N2H4(ads) → NH2NH(ads) + H(ads) on Ir(111) at a CO precoverage of 7.8 nm⁻², surface cell area 1.03 nm²; harmonic transition-state theory on rev-vdW-DF2 (remark: this method missed its lab check on clean surfaces' barriers; the layer rearranges into a higher form than its reference, and a lower one may exist; any barrier to entering the layer is left out); log10 of the probability of reaction per impinging gas molecule at 300 °C, provided the layer does not block it 0.0
reaction HI* → H* + I* on Rh(111) precovered with 1.9 (MeCp) per nm², surface cell area 1.57 nm²; harmonic transition-state theory on r²SCAN+rVV10//rev-vdW-DF2 (remark: the same calculation in rev-vdW-DF2 missed its lab check on clean surfaces' barriers; any barrier to entering the layer is left out; the saddle is mainly another motion than the bond's breaking; the slab's lower magnetic state isn't used); log10 of the probability of reaction per impinging gas molecule at 300 °C, provided the layer does not block it 0.0
reaction Al(CH3)2Cl* → Al(CH3)2* + Cl* on Al-terminated θ-CuAl2(001) precovered with 2.2 Me-amd per nm², 1.83 nm² cell, Me-amd: N,N'-dimethylacetamidinate; harmonic transition-state theory on optB88-vdW//rev-vdW-DF2 (remark: the same calculation in rev-vdW-DF2 missed its lab check on clean surfaces' barriers; the layer has a lower arrangement that the search missed; counts from the reactant's rearranged layer; the top may be too high, as its layer is in a higher form than the reactant's; may be too fast, as any rise to the separated fragments isn't counted); log10 of the probability of reaction per impinging gas molecule at 300 °C, provided the layer does not block it 0.0
the reaction N2H4* → NH2NH* + H* on Ru(0001) precovered with 3.1 Me-amd per nm², 1.59 nm² cell, Me-amd: N,N'-dimethylacetamidinate; harmonic transition-state theory on rev-vdW-DF2 (remark: this method missed its lab check on clean surfaces' barriers; any barrier to entering the layer is left out); log10 of the probability of reaction per impinging gas molecule at 300 °C, provided the layer does not block it -3.6
SiH3Cl* → SiH3* + Cl* step on Si-terminated NbSi2(10-12) at a CH3 precoverage of 7.8 nm⁻², surface cell area 1.53 nm²; harmonic transition-state theory on rev-vdW-DF2 (remark: this method missed its lab check on clean surfaces' barriers; the barrier may be too high, as the path starts above the reactants' lowest state; the surface itself rearranges; the layer rearranges into a higher form than its reference, and a lower one may exist; may include a further rebuilding of the surface; the barrier may be too low, as DFT didn't follow the whole path); log10 of the probability of reaction per impinging gas molecule at 300 °C, provided the layer does not block it -8.8
reaction Mo(C6H6)2* → Mo(cyclo[CCHCHCHCHCH])(C6H6)* + H* on Mo(110) precovered with 9.1 CO per nm², surface cell area 1.75 nm²; harmonic transition-state theory on rev-vdW-DF2 (remark: this method missed its lab check on clean surfaces' barriers; the barrier may be too low, as DFT didn't follow the whole path; any barrier to entering the layer is left out; DFT didn't follow the whole path; may be too fast, as any rise to the separated fragments isn't counted); log10 of the probability of reaction per impinging gas molecule at 300 °C, provided the layer does not block it 0.0
the reaction Si3H8* → SiH3SiHSiH3* + H* on Si-terminated C54-TiSi2(111) precovered with 10.3 CH3 per nm², 1.36 nm² cell; harmonic transition-state theory on RPBE//rev-vdW-DF2 (remark: the layer has a lower arrangement that the search missed; the surface itself rearranges; the layer rearranges into a lower form than its reference; may include a further rebuilding of the surface; the barrier may be too low, as DFT didn't follow the whole path); log10 of the probability of reaction per impinging gas molecule at 300 °C, provided the layer does not block it -25.6
the reaction Si3H8* → SiH3SiHSiH3* + H* on Si-terminated tetragonal MoSi2(112) precovered with 8.1 Cl per nm², 1.24 nm² cell; harmonic transition-state theory on rev-vdW-DF2 (remark: this method missed its lab check on clean surfaces' barriers; the layer has a lower arrangement that the search missed; the surface itself rearranges; the layer rearranges into a higher form than its reference, and a lower one may exist; may include a further rebuilding of the surface); log10 of the probability of reaction per impinging gas molecule at 300 °C, provided the layer does not block it -17.3
the reaction AlCl* → Al* + Cl* on Al/Rh-terminated RhAl(110) precovered with 4.9 AlCl per nm², 1.01 nm² cell; harmonic transition-state theory on rev-vdW-DF2 (remark: this method missed its lab check on clean surfaces' barriers; the barrier may be too high, as the path starts above the reactants' lowest state; any barrier to entering the layer is left out); log10 of the probability of reaction per impinging gas molecule at 300 °C, provided the layer does not block it 0.0
Al(C2H5)3(ads) → Al(C2H5)2(ads) + C2H5(ads) on RuAl(100) (Al termination, Cl precoverage 5.6 nm⁻²), surface cell area 1.07 nm²; harmonic transition-state theory on rev-vdW-DF2 (remark: this method missed its lab check on clean surfaces' barriers; the search may have missed a lower arrangement of the layer; any barrier to entering the layer is left out; may be too fast, as any rise to the separated fragments isn't counted); log10 of the probability of reaction per impinging gas molecule at 300 °C, provided the layer does not block it 0.0
the reaction Ni(CH2CHCH2)2* → Ni(CH2CHCH2)(CH2CCH2)* + H* on Ni-terminated δ-Ni2Si(100) (axes b < a < c) precovered with 22.9 Ni per nm², 1.05 nm² cell; harmonic transition-state theory on r²SCAN+rVV10//rev-vdW-DF2 (remark: the same calculation in rev-vdW-DF2 missed its lab check on clean surfaces' barriers; may include the slab's own magnetism; the program warned about an electronic state; only an estimate, as no saddle converged; may be too fast, as any rise to the separated fragments isn't counted); log10 γ at 300 °C, γ = reaction probability per gas-surface collision 0.0
reaction Ni(CH2CHCH2)2* → Ni(CH2CHCH2)* + CH2CHCH2* on the Ni/Si termination of NiSi(111) precovered by I at 5.2 per nm², surface cell area 1.16 nm²; harmonic transition-state theory on r²SCAN+rVV10//rev-vdW-DF2 (remark: the same calculation in rev-vdW-DF2 missed its lab check on clean surfaces' barriers; the saddle has no imaginary mode on a rigid slab; the surface itself rearranges; may be too fast, as any rise to the separated fragments isn't counted); log10 of the probability of reaction per impinging gas molecule at 300 °C, provided the layer does not block it -0.3
reaction Co(CO)3(NO)* → Co(CO)2(NO)* + CO* on Al/Co-terminated CoAl(110) precovered with 4.4 CH3 per nm², surface cell area 0.91 nm²; harmonic transition-state theory on optB88-vdW//rev-vdW-DF2 (remark: the same calculation in rev-vdW-DF2 missed its lab check on clean surfaces' barriers; the saddle has no imaginary mode on a rigid slab; the layer rearranges into a higher form than its reference, and a lower one may exist; may be too fast, as any rise to the separated fragments isn't counted; further bonds break past the saddle); log10 of the probability of reaction per impinging gas molecule at 300 °C, provided the layer does not block it 0.0
the reaction Si2H6* → SiH3SiH2* + H* on Si-terminated TaSi2(10-12) precovered with 7.9 Br per nm², 1.53 nm² cell; harmonic transition-state theory on rev-vdW-DF2 (remark: this method missed its lab check on clean surfaces' barriers; the layer has a lower arrangement that the search missed; the saddle has no imaginary mode on a rigid slab; the surface itself rearranges; the layer rearranges into a higher form than its reference, and a lower one may exist; may include a further rebuilding of the surface; DFT didn't follow the whole path); log10 of the probability of reaction per impinging gas molecule at 300 °C, provided the layer does not block it -11.3
reaction HCl* → Cl* + H* on Al-terminated γ-TiAl(110) precovered with 11.0 Cl per nm², surface cell area 1.37 nm²; harmonic transition-state theory on optB88-vdW//rev-vdW-DF2 (remark: the same calculation in rev-vdW-DF2 missed its lab check on clean surfaces' barriers; the layer has a lower arrangement that the search missed; the surface itself rearranges; counts from the reactant's rearranged layer; the top may be too high, as its layer is in a higher form than the reactant's; may include a further rebuilding of the surface; the layer is metastable); log10 of the probability of reaction per impinging gas molecule at 300 °C, provided the layer does not block it -21.5
reaction Co(acac)3* → Co(acac)2* + acac* on Co/Si-terminated CoSi(100) precovered with 2.6 CH3 per nm², 1.56 nm² cell, acac: acetylacetonate; harmonic transition-state theory on rev-vdW-DF2 (remark: this method missed its lab check on clean surfaces' barriers; the surface itself rearranges; any barrier to entering the layer is left out; DFT didn't follow the whole path; an earlier saddle may be higher; may be too fast, as any rise to the separated fragments isn't counted); log10 of the probability of reaction per impinging gas molecule at 300 °C, provided the layer does not block it -2.5